Within r²SCAN, Ti₁₃Sn₃ (Pm, monoclinic) is found to have a DOS(EF) (with SOC) of 0.79 per eV per atom.